{"formula": "Mo₇V", "sg": "R3̄m", "case": "point defect Nb_V, 1 in every 4 substituted", "xc": "r2SCAN+SOC", "remark": "doubtful: it includes the strain energy of another functional's geometry", "energy of substitution [eV]": 0.1}